| Formula | System | Functional | Remark | Result |
|---|---|---|---|---|
| CH3 adsorbed on bare cubic TaN(100), distorted | coverage 0.65 per nm², intact | r2SCAN+rVV10 | the thin slab distorts; the surface is metastable, as it has a lower form | shortest adsorbate–surface C–Ta distance 2.20 Å; maximum change in C–H bond length upon adsorption 0.020 Å |
| acetylacetone (enol) adsorbed on bare Ta(110) | coverage 0.81 per nm², intact | r2SCAN+rVV10 | - | shortest adsorbate–surface C–Ta distance 2.23 Å; shortest adsorbate–surface O–Ta distance 2.12 Å; shortest adsorbate–surface H–Ta distance 2.22 Å; maximum change in C–O bond length upon adsorption 0.213 Å; largest change in carbon-carbon bond length on adsorption 0.091 Å; maximum change in O–H bond length upon adsorption -0.065 Å |
| CH$_{2}$CNH/TaSi$_{2}$(10-12) (Si-terminated) | - | rev-vdW-DF2 | - | shortest C-Ta distance (adsorbate C, surface Ta) 2.48 Å; shortest C-Si distance (adsorbate C, surface Si) 1.91 Å; shortest N-Si distance (adsorbate N, surface Si) 1.87 Å; shortest N-Ta distance (adsorbate N, surface Ta) 2.33 Å; C-H bond length of the adsorbed species 1.09 Å; d(C–C) in the adsorbate 1.39 Å |